{"formula": "Y4PdCu2Zn", "case": "(11-20)-oriented film, about 7 Å thick ({110} on the underlying cubic axes), with Ag for the outermost Cu", "xc": "HSE06", "vacuum work function [eV]": 3.40}
{"formula": "tellurium", "sg": "P2_12_12_1", "case": "(010)-oriented surface, 12.7 Å film", "xc": "PBEsol", "surface energy γ [J/m^2]": 0.20}